Task: estimate the rMS-RPBEl result for the point defect Pb(Ir) in A15 IrV3 (12.5% Pb).
Answer: density of states within about 0.4 eV of the Fermi level 0.857 states/eV per atom

Task: estimate the r²SCAN result for the neutral point defect V(N) (site 6 of 6) in orthorhombic NbTi3Zr2N6 (Pmm2) (48-atom cell).
Answer: density of states within about 0.4 eV of the Fermi level 0.415 states/eV per atom

Q: What does r²SCAN+D3(BJ)-ATM give for the (100) surface of BaGa2Ge2 (I4/mmm) (17.8 Å film)?
A: The work function is 3.71 eV.

Q: What does rev-vdW-DF2 give for a 2D sheet of Ga2S2Te?
A: The density of states within about 0.4 eV of the Fermi level is 0.275 states/eV per atom.

Q: What does HISS+SOC give for the neutral point defect Be(W) in tetragonal WBe12 (I4/mmm) (52-atom cell)?
A: The density of states within about 0.4 eV of the Fermi level is 0.105 states/eV per atom.

Task: estimate the r²SCAN result for the neutral point defect V(N) in cubic ZnSr3N (Pm-3m) (35-atom cell).
Answer: density of states within about 0.4 eV of the Fermi level 0.737 states/eV per atom

Task: estimate the HSE12s result for Pb2Sn2Te3S (P4/mmm) (remark: doubtful: it includes the strain energy of another functional's geometry).
Answer: energy of mixing from PbSnS2 and PbSnTe2 in the P4/mmm structure 58.62 meV/atom

Task: estimate the r²SCAN result for the neutral point defect V(Zn) (site 1 of 3) in orthorhombic Zn2Ir3Fe (Cmmm) (36-atom cell).
Answer: density of states within about 0.4 eV of the Fermi level 0.628 states/eV per atom, spin polarisation near the Fermi level 23.53 %, net spin moment of the cell 24.77 μB and largest spin moment on one atom 3.375 μB

Q: What does GGA-PBEsol give for the point defect Fe(Co) in cubic Co2Pu (Fd-3m) (1 in 16) (remark: doubtful)?
A: The lattice constant a is 6.928 Å, the mean distance from the doped site to its 6 nearest neighbours is 2.455 Å and the change in volume per atom is 0.266 %.

Task: estimate the OFR2 result for Sr2LaRh4Sb3 (P-4m2).
Answer: density of states within about 0.4 eV of the Fermi level 0.658 states/eV per atom

Task: estimate the r²SCAN result for the neutral point defect Y(In) in rhombohedral InPd4Sc2Y (R-3m) (32-atom cell).
Answer: density of states within about 0.4 eV of the Fermi level 0.572 states/eV per atom

Q: What does GGA-PBEsol give for a (010) slab of rhombohedral GaIn4Te3Se2 (R3m) (4.2 Å film) (remark: doubtful)?
A: The density of states within about 0.2 eV of the Fermi level is 0.059 states/eV per atom.

Task: estimate the HSE result for a (100) slab of monoclinic InNiCoSb (P2_1) (14.6 Å film).
Answer: density of states within about 0.2 eV of the Fermi level 0.354 states/eV per atom

Q: What does AM05 give for the (110) surface of ZrTa2Nb3 (P4/mmm) (7.0 Å film) (remark: doubtful: it includes the strain energy of another functional's geometry)?
A: The surface energy is 2.36 J/m².

Q: What does LDA give for a neutral S-on-Te antisite in MoVS3Te (P-6m2) (36-atom cell, from the pure elements) (remark: doubtful: it includes the strain energy of another functional's geometry)?
A: The formation energy is -1.74 eV.

Q: What does PET-MAD-S 1.6+D3(BJ) (machine-learned potential) give for rhombohedral Sb4SeTe5 (R3m)?
A: The bulk modulus is 34 GPa.